First-principles data

RPBE//rev-vdW-DF2 run on reaction Ru(MeCp)2(g) + 5/2 (CH3)3CNH2(g) → Ru(s) + 39/4 C2H4(g) + 5/2 HCN(g) (remark: this method missed its lab check, putting depositions too far uphill) finished: ΔE_elec of reaction = 9.02 eV, free energy change of the reaction at 200 °C, 1 bar of each gas = 1.12 eV, free energy change of the reaction at 300 °C, 1 bar of each gas = -0.33 eV, free energy change of the reaction at 400 °C, 1 bar of each gas = -1.77 eV
r2SCAN+rVV10//rev-vdW-DF2 run on overall reaction MoOCl₃(g) + (3/2) CH₃OH(g) → Mo(s) + (3/2) HCHO(g) + (1/2) O₂(g) + 3 HCl(g) (remark: this method missed its lab check, putting depositions too far uphill) finished: ΔE_elec of reaction = 4.95 eV, free energy change of the reaction at 200 °C, 1 bar of each gas = 3.16 eV, free energy change of the reaction at 300 °C, 1 bar of each gas = 2.87 eV, free energy change of the reaction at 400 °C, 1 bar of each gas = 2.58 eV
optB88-vdW//rev-vdW-DF2 run on reaction Rh(MeCp)(chd)(g) + 12 NH3(g) → Rh(s) + 12 HCN(g) + 39/2 H2(g), chd: 1,3-cyclohexadiene (remark: this method missed its lab check, putting depositions too far uphill) finished: ΔE_elec of reaction = 24.07 eV, free energy change of the reaction at 200 °C, 1 bar of each gas = 7.63 eV, free energy change of the reaction at 300 °C, 1 bar of each gas = 5.14 eV, free energy change of the reaction at 400 °C, 1 bar of each gas = 2.60 eV
rev-vdW-DF2 run on reaction Ni(CH2CHCH2)2(g) + SiH3CH3(g) → NiSi(s) + 7/2 C2H2(g) + 9/2 H2(g) (remark: this method missed its lab check, putting depositions too far uphill) finished: ΔE_elec of reaction = 7.00 eV, free energy change of the reaction at 200 °C, 1 bar of each gas = 2.34 eV, free energy change of the reaction at 300 °C, 1 bar of each gas = 1.55 eV, free energy change of the reaction at 400 °C, 1 bar of each gas = 0.74 eV
RPBE//rev-vdW-DF2 run on reaction Ta(N(CH3)2)5(g) + 3 Al(CH3CH(CH2)CH3)3(g) → Al3Ta(s) + 9/2 CH3CH(CH3)CH3(g) + 9/2 CH3C(CH2)CH3(g) + 5 CH3NCH2(g) + 5/2 H2(g) (remark: this method missed its lab check, putting depositions too far uphill) finished: ΔE_elec of reaction = 2.16 eV, free energy change of the reaction at 200 °C, 1 bar of each gas = -7.93 eV, free energy change of the reaction at 300 °C, 1 bar of each gas = -9.80 eV, free energy change of the reaction at 400 °C, 1 bar of each gas = -11.65 eV
r2SCAN+rVV10//rev-vdW-DF2 run on reaction Co(tmeda)Cl2(g) + 16/3 SiH2I2(g) → CoSi2(s) + tmeda(g) + 8/3 SiI4(g) + 2/3 SiHCl3(g) + 5 H2(g), tmeda: tetramethylethylenediamine (remark: this method missed its lab check, putting depositions too far uphill) finished: ΔE_elec of reaction = -1.70 eV, free energy change of the reaction at 200 °C, 1 bar of each gas = -2.95 eV, free energy change of the reaction at 300 °C, 1 bar of each gas = -3.17 eV, free energy change of the reaction at 400 °C, 1 bar of each gas = -3.39 eV
r2SCAN+rVV10//rev-vdW-DF2 run on reaction Ti(CH3)Cl3(g) + [AlCl3]2(g) + 7/2 H2(g) → TiAl(s) + Al(CH3)Cl2(g) + 7 HCl(g) (remark: this method missed its lab check, putting depositions too far uphill) finished: ΔE_elec of reaction = 8.38 eV, free energy change of the reaction at 200 °C, 1 bar of each gas = 6.56 eV, free energy change of the reaction at 300 °C, 1 bar of each gas = 6.19 eV, free energy change of the reaction at 400 °C, 1 bar of each gas = 5.82 eV
rev-vdW-DF2 run on overall reaction NbBr₅(g) + (13/8) Si₂H₆(g) = NbSi₂(s) + (5/4) SiBr₄(g) + (39/8) H₂(g) (remark: this method missed its lab check, putting depositions too far uphill) finished: ΔE_elec of reaction = -2.30 eV, free energy change of the reaction at 200 °C, 1 bar of each gas = -4.01 eV, free energy change of the reaction at 300 °C, 1 bar of each gas = -4.33 eV, free energy change of the reaction at 400 °C, 1 bar of each gas = -4.65 eV
rev-vdW-DF2 run on reaction Ni(dmap)2(g) + 2/3 Si3H8(g) → NiSi2(s) + 2 CH3N(CH3)CH2C(CH3)O(g) + 11/3 H2(g), dmap: 1-dimethylamino-2-propoxide (remark: this method missed its lab check, putting depositions too far uphill) finished: ΔE_elec of reaction = -0.52 eV, free energy change of the reaction at 200 °C, 1 bar of each gas = -3.72 eV, free energy change of the reaction at 300 °C, 1 bar of each gas = -4.30 eV, free energy change of the reaction at 400 °C, 1 bar of each gas = -4.88 eV
optB88-vdW//rev-vdW-DF2 run on the reaction 3 Al(CH3)3(g) + 1/2 [ScBr3]2(g) → Al3Sc(s) + 3 C2H6(g) + 3 CH3Br(g) (remark: this method missed its lab check, putting depositions too far uphill) finished: ΔE_elec of reaction = 2.49 eV, free energy change of the reaction at 200 °C, 1 bar of each gas = 2.29 eV, free energy change of the reaction at 300 °C, 1 bar of each gas = 2.19 eV, free energy change of the reaction at 400 °C, 1 bar of each gas = 2.12 eV
r2SCAN+rVV10//rev-vdW-DF2 run on the reaction 2 MoOCl4(g) + 14/3 SiH3Cl(g) → MoSi2(s) + MoO2Cl2(g) + 8/3 SiCl4(g) + 7 H2(g) (remark: this method missed its lab check, putting depositions too far uphill) finished: ΔE_elec of reaction = -5.96 eV, free energy change of the reaction at 200 °C, 1 bar of each gas = -7.78 eV, free energy change of the reaction at 300 °C, 1 bar of each gas = -8.11 eV, free energy change of the reaction at 400 °C, 1 bar of each gas = -8.45 eV
RPBE//rev-vdW-DF2 run on the reaction Ta(CH3O)5(g) + 2 SiCl4(g) → TaSi2(s) + 5 CO(g) + 7/2 H2(g) + 8 HCl(g) (remark: this method missed its lab check, putting depositions too far uphill) finished: ΔE_elec of reaction = 14.49 eV, free energy change of the reaction at 200 °C, 1 bar of each gas = 3.90 eV, free energy change of the reaction at 300 °C, 1 bar of each gas = 2.08 eV, free energy change of the reaction at 400 °C, 1 bar of each gas = 0.25 eV
r2SCAN+rVV10//rev-vdW-DF2 run on the reaction 1/2 [IrCl3]2(g) + 3/4 N2H4(g) → Ir(s) + 3/4 N2(g) + 3 HCl(g) (remark: this method missed its lab check, putting depositions too far uphill) finished: ΔE_elec of reaction = -2.06 eV, free energy change of the reaction at 200 °C, 1 bar of each gas = -4.00 eV, free energy change of the reaction at 300 °C, 1 bar of each gas = -4.33 eV, free energy change of the reaction at 400 °C, 1 bar of each gas = -4.66 eV
rev-vdW-DF2 run on reaction 1/2 [RhCl(PF3)2]2(g) + 4/3 AlH3(N(CH3)3)(g) → RhAl(s) + 1/3 AlCl3(g) + 4/3 N(CH3)3(g) + 2 PF3(g) + 2 H2(g) (remark: this method missed its lab check, putting depositions too far uphill) finished: ΔE_elec of reaction = -2.06 eV, free energy change of the reaction at 200 °C, 1 bar of each gas = -4.80 eV, free energy change of the reaction at 300 °C, 1 bar of each gas = -5.32 eV, free energy change of the reaction at 400 °C, 1 bar of each gas = -5.84 eV
RPBE//rev-vdW-DF2 run on reaction Ti(N(CH3)2)3Cp(g) + 2 SiH3N(CH3)2(g) → TiSi2(s) + 5 CH3NCH2(g) + 5/2 C2H4(g) + 3 H2(g) (remark: this method missed its lab check, putting depositions too far uphill) finished: ΔE_elec of reaction = 5.01 eV, free energy change of the reaction at 200 °C, 1 bar of each gas = -0.84 eV, free energy change of the reaction at 300 °C, 1 bar of each gas = -1.92 eV, free energy change of the reaction at 400 °C, 1 bar of each gas = -3.00 eV
optB88-vdW//rev-vdW-DF2 run on reaction Cu(hfac)(vtms)(g) + 3/2 [AlI3]2(g) + 7/2 H2(g) → CuAl2(s) + Al(hfac)I2(g) + vtms(g) + 7 HI(g), hfac: hexafluoroacetylacetonate, vtms: vinyltrimethylsilane, SiC5H12 (remark: this method missed its lab check, putting depositions too far uphill) finished: ΔE_elec of reaction = 6.02 eV, free energy change of the reaction at 200 °C, 1 bar of each gas = 3.53 eV, free energy change of the reaction at 300 °C, 1 bar of each gas = 3.07 eV, free energy change of the reaction at 400 °C, 1 bar of each gas = 2.62 eV
rev-vdW-DF2 run on reaction 2 CoH(PF3)4(g) + 9 Al(N(CH3)2)3(g) → Co2Al9(s) + 8 PF3(g) + 27 CH3NCH2(g) + 29/2 H2(g) (remark: this method missed its lab check, putting depositions too far uphill) finished: ΔE_elec of reaction = 39.62 eV, free energy change of the reaction at 200 °C, 1 bar of each gas = 6.47 eV, free energy change of the reaction at 300 °C, 1 bar of each gas = 0.67 eV, free energy change of the reaction at 400 °C, 1 bar of each gas = -5.14 eV
optB88-vdW//rev-vdW-DF2 run on reaction NiCp(NO)(g) + 2 Al(CH3)3(g) → NiAl(s) + Al(CH3)2Cp(g) + HCN(g) + CO(g) + 3/2 H2(g) + 2 CH4(g) (remark: this method missed its lab check, putting depositions too far uphill) finished: ΔE_elec of reaction = -1.51 eV, free energy change of the reaction at 200 °C, 1 bar of each gas = -3.68 eV, free energy change of the reaction at 300 °C, 1 bar of each gas = -4.07 eV, free energy change of the reaction at 400 °C, 1 bar of each gas = -4.45 eV
rev-vdW-DF2 run on reaction Ru(CO)5(g) + 6 AlH3(N(CH3)3)(g) → RuAl6(s) + 6 N(CH3)3(g) + 5 CO(g) + 9 H2(g) (remark: this method missed its lab check, putting depositions too far uphill) finished: ΔE_elec of reaction = 1.31 eV, free energy change of the reaction at 200 °C, 1 bar of each gas = -7.01 eV, free energy change of the reaction at 300 °C, 1 bar of each gas = -8.61 eV, free energy change of the reaction at 400 °C, 1 bar of each gas = -10.21 eV